With r2SCAN, we obtain for Nb8AsS [P4mm] a calculated band gap E_g of 0.00 eV. With r2SCAN, we obtain for BaCuScSe3 [Cmcm] a calculated band gap E_g of 0.87 eV. With HSE06, we obtain for SrSO4 [Cmcm] a calculated band gap E_g of 7.68 eV. Calculations on LiCu4Sb [F-43m] with PBEsol yield a calculated band gap E_g of 0.00 eV.